First-principles data

Within DD-r²SCANH, RbCd2BO3Cl2 [R32] is found to have a calculated band gap of 6.62 eV.